DFT results

| crystal | system | theory | remark | result |
|---|---|---|---|---|
| a free-standing (101) film of 8 cation layers cut from polar orthorhombic (Pca21) ZrO2 | polar axis c, at -3% biaxial strain, bare, faces named by its polarization as cut | r²SCAN+rVV10 | not checked against measurements; the film left that phase as it relaxed, and what it became depends on the search | mean bond length in cation layer 1 (counted from the polarization's positive face) 2.092 Å; mean bond length in cation layer 2 (counted from the polarization's positive face) 2.111 Å; mean bond length in cation layer 3 (counted from the polarization's positive face) 2.135 Å; mean bond length in cation layer 4 (counted from the polarization's positive face) 2.122 Å; mean bond length in cation layer 5 (counted from the polarization's positive face) 2.122 Å; mean bond length in cation layer 6 (counted from the polarization's positive face) 2.135 Å |
| slab model of the antipolar orthorhombic Pbca HfO$_{2}$ (010) surface (free-standing, 6 cation layers) | planes indexed in a 10.0 Å × 5.2 Å × 5.0 Å cell, no surface passivation, after in-plane cell relaxation, using pre-relaxation areas | r²SCAN+rVV10 | not checked against measurements | mean bond length in cation layer 1 (counted from the surface, mean of both faces) 2.051 Å; mean bond length in cation layer 2 (counted from the surface, mean of both faces) 2.131 Å; mean bond length in cation layer 3 (counted from the surface, mean of both faces) 2.139 Å |